Sc2NiGaO6 (R3) was studied in DFT-PBEsol, where its density of states within about 0.2 eV of the Fermi level equals 0.333 states/eV per atom, its spin polarisation near the Fermi level equals 99.95 % and its largest spin moment on one atom equals 0.732 μB.